According to r²SCAN+rVV10, an inhibitor layer of methoxytrimethylsilane (bound by SiMe3(OMe) + H* → SiC3H9* + CH4O) on SiOCH, modeled as methylated amorphous SiO2 with 2.8 Si-CH3 and 1.4 OH per nm² (1.45 nm² surface unit cell) (remark: this method missed its lab check on layers' densities and losses; another form might fill its gaps; one patch of a glass that a learned potential made; the slab may have a lower form; this layer may not form) has a ΔE_rxn per added molecule, 0 → 0.7 nm⁻² of -0.44 eV and a ΔE_rxn per added molecule, 0.7 → 1.4 nm⁻² of 0.79 eV. According to rev-vdW-DF2//r²SCAN+rVV10, an inhibitor layer of chlorotrimethylsilane (bound by SiMe3Cl + H* → SiC3H9* + HCl) on a-Al2O3 slab with 7.2 surface OH per nm² (1.11 nm² surface unit cell) (remark: r2SCAN+rVV10 missed its lab check on layers' densities and losses; one patch of a glass that a learned potential made; the slab has a lower form) has a ΔE_rxn per added molecule, 0 → 0.9 nm⁻² of -0.33 eV, a ΔE_rxn per added molecule, 0.9 → 1.8 nm⁻² of -0.34 eV, a ΔE_rxn per added molecule, 1.8 → 2.7 nm⁻² of -0.21 eV and a ΔE_rxn per added molecule, 2.7 → 3.6 nm⁻² of 0.53 eV. At the rev-vdW-DF2//r²SCAN+rVV10 level, an inhibitor layer of aniline (bound by aniline → C6H6N* + ½ H2) on 0.25 ML O(hcp)/Ru(0001) in the (2×2) phase (1.76 nm² surface unit cell) (remark: r2SCAN+rVV10 missed its lab check on layers' densities and losses) shows a ΔE_rxn per added molecule, 3.4 → 4 nm⁻² of -0.92 eV and a ΔE_rxn per added molecule, 4 → 4.5 nm⁻² of 1.35 eV. At the rev-vdW-DF2//r²SCAN+rVV10 level, an inhibitor layer of octylphosphonic acid (bound by OctPO3H2 → PC8H18O3* + ½ H2) on bare W(110) (1.48 nm² cell) (remark: r2SCAN+rVV10 missed its lab check on layers' densities and losses) shows a ΔE_rxn per added molecule, 0 → 0.7 nm⁻² of -2.99 eV, a ΔE_rxn per added molecule, 0.7 → 1.3 nm⁻² of -3.19 eV, a ΔE_rxn per added molecule, 1.3 → 2 nm⁻² of -2.79 eV, a ΔE_rxn per added molecule, 2 → 2.7 nm⁻² of -2.58 eV, a ΔE_rxn per added molecule, 2.7 → 3.4 nm⁻² of -3.38 eV and a ΔE_rxn per added molecule, 3.4 → 4 nm⁻² of -4.01 eV.